DFT results

Compound & System & Theory & Remark & Result \\
\hline
the reaction Ru(C2H5)Cp(CO)2* → Ru(C2H5)Cp(CO)* + CO* on Ru(10-15) precovered with 8.9 NH per nm² & 1.69 nm² cell & harmonic transition-state theory on rev-vdW-DF2 & this method missed its lab check on clean surfaces' barriers; may be too fast, as any rise to the separated fragments isn't counted & log10 of the forward rate constant in s⁻¹ (200 °C) 8.5; log10 of the forward rate constant in s⁻¹ (300 °C) 9.4; log10 of the forward rate constant in s⁻¹ (400 °C) 10.0; log10 of the reaction probability per collision from the gas (300 °C, if the layer doesn't block it) 0.0 \\
reaction Ir(C2H4)2(Cp)* → Ir(C2H4)(Cp)* + C2H4* on Ir(111) precovered with 5.0 O per nm² & 1.61 nm² cell & harmonic transition-state theory on r²SCAN+rVV10//rev-vdW-DF2 & the same calculation in rev-vdW-DF2 missed its lab check on clean surfaces' barriers; may be too fast, as any rise to the separated fragments isn't counted & log10 of the forward rate constant in s⁻¹ (200 °C) 0.3; log10 of the forward rate constant in s⁻¹ (300 °C) 2.8; log10 of the forward rate constant in s⁻¹ (400 °C) 4.6 \\
Mo((CH$_{3}$)$_{3}$CN)2Cl$_{2}$* -> Mo((CH$_{3}$)$_{3}$CN)Cl$_{2}$* + (CH$_{3}$)$_{3}$CN* on Mo(110) with 11.4×10¹⁴ O cm⁻² preadsorbed & 1.75 nm² cell & harmonic transition-state theory on optB88-vdW//rev-vdW-DF2 & the same calculation in rev-vdW-DF2 missed its lab check on clean surfaces' barriers; the layer rearranges into a higher form than its reference, and a lower one may exist; it may split as it lands; the layer has a lower arrangement that the search missed; may be too fast, as any rise to the separated fragments isn't counted & log10 of the forward rate constant in s⁻¹ (200 °C) 4.9; log10 of the forward rate constant in s⁻¹ (300 °C) 6.4; log10 of the forward rate constant in s⁻¹ (400 °C) 7.5 \\
the reaction HCHO* → HCO* + H* on Rh(111) precovered with 1.9 (MeCp) per nm² & 1.57 nm² cell & harmonic transition-state theory on RPBE//rev-vdW-DF2 & - & log10 of the forward rate constant in s⁻¹ (200 °C) 12.2; log10 of the forward rate constant in s⁻¹ (300 °C) 12.4; log10 of the forward rate constant in s⁻¹ (400 °C) 12.5; log10 of the backward rate constant in s⁻¹ (300 °C, per site at unit coverages) 8.0 \\
reaction Ru(C6H6)(chd)* → Ru(chd)* + C6H6* on Al-terminated RuAl(100) precovered with 6.2 CH3 per nm² & 1.61 nm² cell, chd: 1,3-cyclohexadiene & harmonic transition-state theory on RPBE//rev-vdW-DF2 & may be too fast, as any rise to the separated fragments isn't counted; the reactant is unbound in this method, so this means little & log10 of the forward rate constant in s⁻¹ (200 °C) -17.6; log10 of the forward rate constant in s⁻¹ (300 °C) -12.4; log10 of the forward rate constant in s⁻¹ (400 °C) -8.8 \\